{"formula": "hydroxylated α-cristobalite SiO₂(101) (single silanols, 4.9 OH/nm²)", "case": "band of the C-C stretch of CH bonded to two C (mixed with the bend of CH bonded to two C; skeletal bend at Si bonded to C and three O; the 3rd highest in wavenumber of 4 such; one mode per cell) at the reacting site after the step O-H* + SiPh(OMe)3 → O-SiPh(OMe)2* + MeOH, 1.6 nm² supercell", "xc": "r2SCAN+rVV10", "remark": "the product may have lower forms", "mean length of the stretching bonds [Å]": 1.399, "Cartesian force constant between the bond's two atoms (along the bond) [eV/Å²]": 30.8, "share of the named motion in the band [%]": 46}
{"formula": "freestanding HfO₂ membrane with (101) faces and 8 cation layers, derived from the polar oIII polymorph (Pca2_1)", "case": "polar axis ∥ c, double-sided HF adsorption at 3 per 36 Å² per face", "xc": "r2SCAN+rVV10", "remark": "not checked against measurements; it may have no barrier to the lower form; only metastable", "mean bond length of OH bound to 3 cations (at the polarization's positive face) [Å]": 2.26, "mean Bader charge of OH bound to 3 cations (at the polarization's positive face) [e]": -0.67, "mean bond length of H2O bound to 1 cation (at the polarization's positive face) [Å]": 2.28, "mean Bader charge of H2O bound to 1 cation (at the polarization's positive face) [e]": 0.06}
{"formula": "InGaZnO₄ in the amorphous state", "case": "O atom (bonded to 1 In and 2 Ga; 2.86 Å from the defect) at interstitial H (charge -1; as H on metal; nearest metals Ga at 1.7 Å, Zn at 1.8 Å, Ga at 2.9 Å, Zn at 2.9 Å and Ga at 3.2 Å)", "xc": "DFT-r2SCAN", "remark": "not checked against measurements; a learned potential made the glass; usually not the lowest form at this charge; without the cell's charged background, about 0.2 eV higher per unit of positive charge; with the core hole its sign may differ", "initial-state O 1s binding-energy shift (relative to its element's mean in the defect-free film) [eV]": -0.02, "initial-state O 1s binding-energy shift (relative to the same atom without the defect) [eV]": -0.14}
{"formula": "Ru", "sg": "P63/mmc", "case": "Se on Ru's site at the coherent twin boundary on (10-12)", "xc": "RPBE on r2SCAN geometries", "remark": "not checked against measurements; the reference site may not be converged", "segregation energy (on the tighter site in the fault plane, negative if bound) [eV]": -1.021}
{"formula": "a-Al₂O₃ (7.2 OH/nm²)", "case": "reaction O-H* + AlMe2(OiPr) → O-AlMe2* + iPrOH (AlMe2(OiPr) = isopropoxodimethylaluminium) at a full inhibitor layer of acetylacetone (enol) (bound by Hacac + OH* → C5H7O2* + H2O; 3.6 per nm²), less one molecule per cell,, 1.11 nm² supercell, gas pressure 10 Pa", "xc": "transition-state theory on HSE06-D3(BJ)//r2SCAN+rVV10", "remark": "not checked against measurements; from a constrained structure, not a true saddle; one patch of a glass that a learned potential made; the slab has a lower form; with estimated vibrations", "log10 of the net rate per site in s⁻¹, ignoring competing reactions (150 °C)": 4.3, "log10 of the net rate per site in s⁻¹, ignoring competing reactions (250 °C)": 3.6, "log10 of the net rate per site in s⁻¹, ignoring competing reactions (350 °C)": 2.7}
{"formula": "Mo(110) (clean surface)", "case": "ordered monolayer of the amine C4H11N (R-NH2 → RNH2*, R = butyl), grafting density 3.58 molecules/nm², 1 per simulation cell", "xc": "BEEF-vdW on rev-vdW-DF2 geometries", "remark": "this kind of calculation missed its lab check; such changes were mostly too negative", "change in work function on coating [eV]": -2.30}